DFT results

| Formula | Space group | Method | Volume [Å³ per atom] |
|---|---|---|---|
| orthorhombic Sc2Pd3Ag3 | Pmmm | r²SCAN | 17 |
| tetragonal MgHf4N5 | I4/m | r2SCAN+rVV10 | 11 |
| monoclinic MnBO3 | C2/c | r2SCAN+U | 9 |
| Sr2ErMoO6 | P21/c | r2SCAN+rVV10 | 14 |